Simulation summary

## monoclinic ordered GeTe₀.₇₅Se₀.₂₅ (P2/c)
an estimate of the branch point (r²SCAN+rVV10) results
branch-point energy EBP above the valence-band edge: -0.50 eV

## CdBeS2 (Pna21)
an estimate of the branch point (r²SCAN) results
branch-point energy EBP above the valence-band edge: 1.66 eV

## MgGeAs2 (I-42d)
an estimate of the branch point (r²SCAN+rVV10) results
branch-point energy EBP above the valence-band edge: 0.35 eV

## orthorhombic Zn₂MgS₃ (Cmc2₁)
an estimate of the branch point (r²SCAN+rVV10) results
branch-point energy EBP above the valence-band edge: 1.83 eV

## beta-NaFeO2-type cadmium germanium nitride
an estimate of the branch point (r²SCAN) results
branch-point energy EBP above the valence-band edge: 1.83 eV

## chalcopyrite CdSiAs2 (I-42d)
an estimate of the branch point (r²SCAN+rVV10) results
branch-point energy EBP above the valence-band edge: 0.22 eV

## orthorhombic Ga₂GeO₅ (Pnnm)
an estimate of the branch point (r²SCAN) results
branch-point energy EBP above the valence-band edge: 3.12 eV

## hexagonal In₂CaP₂ (P6₃/mmc)
an estimate of the branch point (r²SCAN+rVV10) results
branch-point energy EBP above the valence-band edge: -0.34 eV